Simulation summary

Task: estimate the PET-OMat-S (machine-learned potential) result for InScTeSe (space group Pm, No. 6) (1 + 1 superlattice).
Answer: ΔHf -0.82 eV atom⁻¹